crystal & symmetry & system & theory & remark & result & observed \\
\hline
Al$_{7}$GeIn$_{4}$P$_{12}$ & P1 & long dopant–dopant distance & r2SCAN & doubtful: the reference from which the result counts may be unsound & interaction energy of the pair (negative for attraction) -0.216 eV & - \\
Ca$_{2}$O$_{6}$PbSn & P2$_{1}$/c & (010) surface, film thickness 11.6 Å & AM05 & - & calculated smallest direct gap 1.007 eV & - \\
Cu$_{2}$MnSe$_{4}$Si & Pmn2$_{1}$ & Bi on the Si site (Bi$_{Si}$), 1-in-4 replacement & r2SCAN & - & lattice constant a 7.983 Å; lattice constant b 6.845 Å; lattice constant c 6.570 Å; mean distance from the doped site to its 4 nearest neighbours 2.740 Å; change in volume per atom 3.481 % & - \\
Fe$_{4}$Mn$_{3}$ & R3m & - & r2SCAN & not the ground state & density of states within about 0.2 eV of the Fermi level 0.780 states/eV per atom; spin polarisation near the Fermi level -60.53 % & - \\
AlHf$_{2}$Nb & Cmcm & neutral H interstitial (H$_{i}$), 32-atom supercell, referenced to the pure elements & PBEsol & - & defect formation energy -0.3 eV & - \\
Mg2Pd4In3 & P-3m1 & neutral Mg-on-Pd antisite (8-fold site), 36-atom cell, from the pure elements & r2SCAN & doubtful & defect formation energy 1.0 eV & - \\
AlGaInP$_{3}$ & Cmc2$_{1}$ & (110) surface, film thickness 11.6 Å & GAM & - & calculated band gap 1.9 eV & - \\
MnRh6SiAs3 & P-6m2 & neutral Rh vacancy (4-fold site), 33-atom cell, from the pure elements & r2SCAN & - & defect formation energy 1.5 eV & - \\
AgBa$_{2}$LiP$_{2}$ & P-6m2 & - & PBEsol & - & calculated smallest direct gap 0.739 eV & - \\
Al$_{2}$In$_{2}$PSb$_{3}$ & Cm & (010) surface, film thickness 8.7 Å & PET-MAD-S 1.6 (machine-learned potential) & - & surface energy 0.6 J/m² & - \\
calcium copper oxychloride & I4/mmm & (100) surface, film thickness 5.7 Å & MACE-MPA-0 (machine-learned potential) & - & surface energy 0.9 J/m² & - \\
F$_{3}$GaH$_{3}$N & C2 & - & DD-r2SCANH & - & calculated widest gap near the Fermi level 10.81 eV; calculated gap between filled and empty levels 10.81 eV & - \\
MgRu$_{6}$V$_{5}$ & - & (001) thin film, t$_{film}$ ≈ 13 Å, surface ∥ parent {110}_cubic, outermost Ru → Ni & r2SCAN & - & net moment 0.3 μB per atom & - \\
BaVRuO6 & P312 & (11-20) surface, 7.7 Å film & r2SCAN+D3(BJ)-ATM & not the ground state & net moment 0.1 μB per atom & - \\
Ag$_{5}$Cu$_{4}$ & P31m & Cd on the Ag site (Cd$_{Ag}$) (next to 8 Ag and 4 Cu), x_Cd = 20% & optB88-vdW & - & density of states within about 0.4 eV of the Fermi level 0.276 states/eV per atom & - \\
AgAuSr & Pnma & - & r2SCAN & - & density of states within about 0.4 eV of the Fermi level 0.321 states/eV per atom & - \\
In8Se7S & P3m1 & neutral Se vacancy (site 7 of 7), 48-atom cell & GAM & - & calculated widest gap near the Fermi level 0.562 eV; calculated gap between filled and empty levels 0.562 eV & - \\
MgO$_{2}$Zn & Pmc2$_{1}$ & - & LDA & - & calculated widest gap near the Fermi level 1.745 eV; calculated gap between filled and empty levels 1.745 eV & Mg0.5Zn0.5O (alloy): band gap 4.5 eV (film) \\
CuIn$_{2}$Pd$_{9}$ & P4/mmm & neutral antisite Cu on the In sublattice (Cu$_{In}$), 24-atom supercell, referenced to the pure elements & PET-OMat-S (machine-learned potential) & - & defect formation energy 1.6 eV & - \\
Fe$_{4}$GaZn & C2/m & (100) surface, film thickness 7.0 Å & PBEsol & doubtful: the cells may differ in a second way, such as a distortion that only some of them made, so their differences needn't come from the stated change & surface energy 1.7 J/m² & - \\
Ni$_{4}$P$_{2}$Yb & P4$_{2}$/mnm & - & r2SCAN & doubtful & density of states within about 0.4 eV of the Fermi level 1.746 states/eV per atom & - \\
magnesium orthosilicate & Fddd & (010) surface, film thickness 11.6 Å & HLE17 & - & calculated smallest direct gap 4.873 eV & bulk Mg2SiO4 (forsterite, Pnma): band gap 8.7 eV (300 K, normal-incidence specular reflectance) \\
Rh2In9 & P21/c & (001) surface, 9.7 Å film & HSE06 & - & density of states within about 0.2 eV of the Fermi level 0.356 states/eV per atom & - \\
CuMnSe$_{2}$Tl & I-4m2 & neutral Se vacancy defect (v$_{Se}$), 25-atom simulation cell & r2SCAN0 & not the ground state & calculated widest gap near the Fermi level 1.817 eV; calculated gap between filled and empty levels 1.817 eV; net spin moment of the cell 25 μB; largest spin moment on one atom 4.618 μB & - \\